Calculated properties

formula & system & method & remark & result \\
\hline
Q³ α-cristobalite SiO₂(101) surface (4.9 SiOH nm⁻²) & band of the antisymmetric Si-Cl stretch of Cl bonded to Si (2 modes per cell) at the reacting site after the step O-H* + Si(nPr)Cl3 → O-SiCl3* + C3H8, 1.6 nm² supercell & r2SCAN+rVV10 & the product may have lower forms & mean bond distance of the stretching bonds 2.024 Å; bond-projected interatomic force constant in Cartesian coordinates 15.8 eV/Å² \\
H-terminated Si(111) (one H per surface Si atom) & band of the Si-H stretch of SiH bonded to three Si (the lower in wavenumber of 2 such; 2 modes per cell) at the reacting site after the step Si-H* + Hf(NEtMe)4 → Si-Hf(NEtMe)3* + HNEtMe, 1.2 nm² supercell & PBEsol & the product may have lower forms & mean bond distance of the stretching bonds 1.512 Å \\
pristine β-Si₃N₄(0001) & band of the C-H stretch of CH3 bonded to N (the 2nd highest in wavenumber of 3 such; one mode per cell) at the reacting site after the step Hf(NEtMe)4 → Hf(NEtMe)3* + NEtMe*, 1.5 nm² supercell & PBEsol & the product may have lower forms & mean bond distance of the stretching bonds 1.119 Å \\
H-terminated 4H-SiC(0001) (one H per surface Si atom) & band of the symmetric C-H stretch of CH3 bonded to Si (3 modes per cell) at the reacting site after the step Si-H* + SiMe3(NMe2) → Si-SiMe3* + HNMe2, 1.0 nm² supercell & r2SCAN+rVV10 & the product may have lower forms & mean bond distance of the stretching bonds 1.095 Å; bond-projected interatomic force constant in Cartesian coordinates 29.9 eV/Å² \\